We ran r2SCAN on HSE06 geometries on N_O-N_O in monoclinic hafnium dioxide (charge -1, spin 1/2, on the O site with 4 Hf at a mean 2.20 Å and the O site with 4 Hf at a mean 2.20 Å, about Ci symmetry, nucleus: O with 3 Hf at 2.03 to 2.11 Å, 2.94 Å from the atom with the most spin, mean of 2 alike) (remark: this charge is never the stable one; in a test radical the isotropic part was over 25% off the all-electron value) and found that its isotropic ¹⁷O hyperfine coupling a is -2.78 MHz and its axial ¹⁷O hyperfine coupling b (A∥ = a + 2b) is -1.28 MHz.